Computed values

Task: estimate the HSE06 result for oxygen interstitial close to the amorphous Al2O3/amorphous In3GaZn2O8 interface (in amorphous Al2O3, 5.6 Å away from interface 1, relaxed coordination 1 × Al + 1 × O in charge state 0 and 3 × Al in charge state -2) (remark: one site in one model; a metastable level; the defect moves or rebonds away from this site; its depth differs with its charge; this method missed its lab check).
Answer: transition level above valence band of amorphous Al2O3 (-1/-2) 2.03 eV and transition level below conduction band of amorphous Al2O3 (-1/-2) 3.41 eV

Task: estimate the PBEsol result for random substitution of titanium by palladium in orthorhombic TiSi2 (Fddd, no. 70) (2.9 defects per 100 lattice sites, i.e. 9% of the Ti sublattice).
Answer: density of states at the Fermi level 0.35 states/(eV atom)

Q: What does r2SCAN give for cubic ZrN (Fm-3m, no. 225) (sheared along [001] on (110), cell otherwise free to relax)?
A: The strain energy (at 21% shear strain) is 227.0 meV/atom, the strain energy (at 24.5% shear strain) is 313.5 meV/atom, the strain energy (at 28% shear strain) is 414.8 meV/atom and the strain energy (at 31.5% shear strain) is 530.1 meV/atom.

Task: estimate the r2SCAN+rVV10 on rescaled r2SCAN geometries result for nitrogen trapped by the vanadium vacancy in hexagonal VSi2 (P6_222, no. 180) (remark: not checked against measurements).
Answer: log10 of the vacancies per host atom needed to trap half of the N (100 °C) -11.7, log10 of the vacancies per host atom needed to trap half of the N (400 °C) -7.0 and log10 of the vacancies per host atom needed to trap half of the N (800 °C) -4.8

Q: What does harmonic transition-state theory on rev-vdW-DF2 give for the reaction Ir(C2H4)2(acac)* → Ir(CH3C(O)CC(CH3)O)(C2H4)2* + H* on Ir(111) precovered with 2.5 acac per nm² (1.61 nm² cell, acac: acetylacetonate) (remark: this method missed its lab check on clean surfaces' barriers; the barrier may be far too high, as the path may not begin at the reactant's lowest pose; any barrier to entering the layer is left out; may be too fast, as any rise to the separated fragments isn't counted)?
A: The log10 of the reaction probability per collision from the gas (300 °C, if the layer doesn't block it) is -11.0.

Task: estimate the HSE06 result for W on Hf's site in HfO2 (Pca21) (charge -1, spin 3/2, about C1 symmetry, nucleus: Hf with 7 O at 2.05 to 2.22 Å, 3.4 Å from the atom with the most spin) (remark: hardly checked against measurements for such a metal; the electron may be partly the host's own; the isotropic part lacks core polarization).
Answer: principal ¹⁷⁷Hf hyperfine value (smallest in size) 8.47 MHz, principal ¹⁷⁷Hf hyperfine value (middle in size) 8.97 MHz and principal ¹⁷⁷Hf hyperfine value (largest in size) 9.27 MHz

Task: estimate the PBEsol result for the band of the bend of OH bonded to Si (the 3rd highest in wavenumber of 3 such; one mode per cell) at the reacting site before the step O-H* + O-Si(nPr)Cl2* → (O)2Si(nPr)Cl* + HCl (earlier: Si(nPr)Cl3 binds at O-H and loses Cl as HCl) on a-SiO2 with 4.1 surface OH sites per nm² (supercell cross-section 1.5 nm²) (remark: such values missed their lab check in r2SCAN+rVV10; one small patch, and a learned potential made the glass).
Answer: harmonic wavenumber 873 cm-1

Task: estimate the HSE06 ΔSCF on r2SCAN geometries result for substitutional F on the C site complexed with substitutional Ti on the Si site in 4H-SiC (4H polytype, charge -1, on the C site with 4 Si at 1.89 Å and the Si site with 4 C at 1.89 to 1.90 Å, atom: F with 1 Si at 1.60 Å and 1 Ti at 2.04 Å, part of the defect) (remark: such values missed their lab check, which had only other elements).
Answer: core-level F 1s binding-energy shift (relative to F on C's site at charge +1) -1.52 eV

Q: What does rev-vdW-DF2 give for the band of the Si-H stretch of SiH bonded to three Si (the lower in wavenumber of 2 such; one mode per cell) at the reacting site after the step SiH3CH3(g) → SiH3* + CH3* (at two bonded surface atoms (bare Si and bare Si)) on Si(110) slab with H atoms on the remaining surface sites (supercell cross-section 1.3 nm²) (remark: not checked against measurements; the product may have lower forms)?
A: The infrared intensity (per cell, field normal to the surface) is 6.3 km/mol.

Task: estimate the HSE06 on r2SCAN geometries result for an O atom (bonded to 2 In and 1 Ga at 1.87 to 2.13 Å) in amorphous phase of In-Ga-Zn-O with 5:1:3 cation stoichiometry (sample 5, generated by quenching, no defect introduced) (remark: such values missed their lab check; a learned potential made the glass).
Answer: quadrupole coupling C_Q of ¹⁷O 4.91 MHz

Q: What does rev-vdW-DF2 give for an ordered monolayer of the phosphonic acid C8H19O3P (R-PO(OH)2 → RPO3H* + ½ H2, R = octyl) on pristine Pt(111) (surface density 4.28 molecules per nm², 2 in each cell) (remark: not checked against measurements; includes a rearrangement of the surface)?
A: The reaction energy per molecule (from the uncoated surface and the gas, negative if favourable) is -1.38 eV and the reaction energy per area (from the uncoated surface and the gas, negative if favourable) is -5.9 eV/nm².

Task: estimate the harmonic transition-state theory on rev-vdW-DF2 result for the RuCl2(CO)3* + Si* → RuCl(CO)3* + SiCl* step on the (0001) surface of Ru (remark: this method missed its lab check on barriers; a ligand is bound by another atom than usual; only an estimate, as no saddle converged; further bonds break past the saddle).
Answer: log10 of the backward rate constant in s⁻¹ (300 °C, per site at unit coverages) 3.4

Task: estimate the PBEsol + Landauer transport result for Mn-for-Co substitution at the Σ3 (112)[1-10] STGB of fluorite-structured CoSi2 (0.96 solute atoms/nm²) (remark: the same calculation in r2SCAN missed its lab check on pure metals' clean boundaries; what a magnetic solute adds depends strongly on the functional; may not be converged).
Answer: specific resistance of one spin channel alone (spin up) 3.59 fΩ m² and specific resistance of one spin channel alone (spin down) 3.47 fΩ m²

Q: What does LAK on r2SCAN geometries give for an O atom (bonded to 2 Ga and 1 Zn; 2.88 Å from the defect) at an O vacancy holding one H (charge -1; as H on metal; the missing O was bonded to 2 In and 2 Zn; nearest metals Zn at 1.7 Å, Zn at 1.9 Å, In at 2.4 Å, Zn at 2.5 Å and Ga at 3.2 Å) in amorphous phase of In-Ga-Zn-O with 3:1:1 cation stoichiometry (remark: such values missed their lab check; a learned potential made the glass; it may ionize in a larger cell; metals trap two of the electrons, and in HSE06 such forms are almost never as stable as charge +1; includes a lasting rearrangement of the glass)?
A: The quadrupole coupling C_Q of ¹⁷O is 4.11 MHz.

Task: estimate the one-shot HSE06 on r2SCAN+rVV10 orbitals and geometries result for an isolated slab with 3 metal-atom layers built from bulk P42/nmc Hf0.5Zr0.5O2 in the (101) orientation (4 H2O adsorbed on each side of the slab per 45 Å² cell, Hf and Zr on alternating planes, indexed to a 3.6 × 3.6 × 5.2 Å bulk cell) (remark: the same calculation in r2SCAN+rVV10 missed its lab check; the bare film is only metastable; it may have no barrier to the lower form; only metastable).
Answer: energy change from the bare film (per H2O taken up, negative if favorable) -0.956 eV

Q: What does ωB97M-V//ωB97X-D3(BJ) give for the gas-phase abstraction Ru(CH2CHCHCH2)(PhEt) + NH2 → Ru(cyclo[C(CH2CH2)CHCHCHCHCH])(CH2CHCHCH2) + NH3 (PhEt: ethylbenzene)?
A: The Eckart tunneling factor at the highest transition state (100 °C) is 10, the Eckart tunneling factor at the highest transition state (200 °C) is 4.1, the Eckart tunneling factor at the highest transition state (300 °C) is 2.6 and the Eckart tunneling factor at the highest transition state (400 °C) is 2.

Task: estimate the LAK ΔSCF on r2SCAN geometries result for an O atom (neighbours In at 2.10 Å (which has 5 O), In at 2.14 Å (5 O), In at 2.20 Å (5 O), In at 2.55 Å (7 O)) in amorphous In-Zn oxide (In:Zn = 5:1) (defect-free, quenched sample 3) (remark: not checked against measurements; a learned potential made the glass).
Answer: core-level O 1s binding-energy shift (relative to its element's mean in the defect-free film) 0.13 eV

Q: What does r2SCAN molecular dynamics give for the recoil ejection of Cu from the surface of clean Cu(100) surface after addition of 1.0 Cl/nm² (one trajectory following a 5.337 eV push of Cu directly away from the surface along its normal, 8 Cu-Cu and 1 Cu-Cl bonds holding it, 1.67 Å beneath the uppermost atom, 1.01 nm² cell at 0 K)?
A: The kinetic energy of the Cu along the normal (at 143.52 fs) is 0.49 eV and the kinetic energy of the Cu along the normal (at 188.17 fs) is 0.27 eV.

Task: estimate the PBEsol on HSE06 geometries result for substitutional F on the O site complexed with substitutional F on the O site in corundum (Al2O3) (charge -1, spin 1/2, about C1 symmetry, nucleus: Al with 5 O at 1.89 to 2.07 Å, 2.61 Å from the atom with the most spin) (remark: this charge is never the stable one).
Answer: quadrupole coupling eQVzz/h of ²⁷Al -7.41 MHz and net spin on the atom (in its Voronoi cell) 0.173 electrons

Q: What does r2SCAN+rVV10 give for the etch step (*N)2SiF2 + PF3(g) → (*N)SiF3 + *N(PF2) (PF3 breaking the Si-N back bond; once the site has reacted with 1 HF; the site also has a dative bond to *NH2) on β-Si3N4(0001) with 6.0 NH2 and 6.0 NH per nm² (1.50 nm² cell) (remark: other bonds change too)?
A: The length of the new Si-F bond in the product is 1.71 Å and the length of the new N-P bond in the product is 1.82 Å.

Task: estimate the HSE06 on r2SCAN geometries result for a Ga atom (bonded to 3 O and 1 H; to 4 O without the defect; 1.54 Å from the defect) at an O vacancy holding one H (charge -1; as H on metal; the missing O was bonded to 1 In, 1 Ga and 1 Zn; nearest metals Ga at 1.5 Å, Zn at 1.9 Å, In at 2.0 Å, Zn at 3.4 Å and Zn at 3.7 Å) in amorphous phase of In-Ga-Zn-O with 2:1:2 cation stoichiometry (remark: such values missed their lab check; a learned potential made the glass; it may ionize in a larger cell; metals trap two of the electrons, and in HSE06 such forms are almost never as stable as charge +1).
Answer: quadrupole coupling C_Q of ⁷¹Ga -11.7 MHz

Task: estimate the r2SCAN+rVV10 result for a Si dangling bond back-bonded to two O atoms and one Si atom near the SiO2/Si0.75Ge0.25(110) interface (Si0.75Ge0.25 strained to Si) (1.4 Å into the amorphous SiO2 from interface 1, total charge 0, reaction: Si-H + NH3 → Si-NH2 + H2) (remark: one path at one site in one model; an end point may not be fully relaxed; not checked against measurements).
Answer: energy of the initial state relative to the neutral passivated site alone and NH3 in the gas -0.02 eV and energy of the final state relative to the neutral passivated site alone and NH3 in the gas -0.05 eV

Q: What does r2SCAN on r2SCAN+rVV10 geometries give for a surface Ga atom (bonded to 3 N, and to W of the adsorbate; 0.1 Å above the adsorbate-free surface's top heavy atom) beside reacted W(CO)6 (split into C6O5W (on Ga and N) and O (on Ga)) on pristine GaN (10-10) facet (at a coverage of 1.01/nm²) (remark: other products may be lower)?
A: The Bader charge of Ga (ground state) is 1.44 e and the Bader charge of Ga (with the core hole, counting its charge) is 1.55 e.

Q: What does r2SCAN give for an interface-adjacent O vacancy for o-HfO2(100) on a-SiO2 (o-HfO2, d = 4.5 Å from interface 1, 3 Hf neighbours) (remark: one site in one model; shallow levels aren't counted; a nearby site is lower; a lower state of another sort isn't counted)?
A: The stable charge with the Fermi level at the VBM of orthorhombic HfO2 is 2 e and the stable charge with the Fermi level at the CBM of orthorhombic HfO2 is -2 e.